DFT results

GGA-PBEsol run on AgSi2Sb2As [Cc], on the lattice of AgSi2Bi2As finished: computed band gap = 0.0 eV
HSE06 run on SrMg₂Hg₆ [Immm], +3.6% biaxial strain in the (001) plane, other dimensions held finished: computed band gap = 0.0 eV